{"formula": "monoclinic InGaZnO4", "sg": "No. 10", "case": "Si_Ga defect, Ga and Zn ordered in rows, charge +1, atom: Ga with 5 O at 1.87 to 2.09 Å, 3.3 Å from the defect", "xc": "PBEsol ΔSCF on r2SCAN geometries", "remark": "such values missed their lab check, which had only other elements", "EB(Ga 2p) − EB(Ga 2p, perfect crystal) [eV]": 0.52}
{"formula": "the gas-phase dissociation Se2 → Se + Se", "case": "parent molecule: diselenium", "xc": "CCSD(T)//ωB97X-D3(BJ)", "remark": "not checked against measurements", "bond dissociation energy D_0 [eV]": 3.20}